First-principles data

1. FeBe₃ (P4/mmm), uniaxial strain ε = -1.6% along [110]: DFT-r2SCAN (remark: not the ground state) magnetic moment per atom 0.00 μB/atom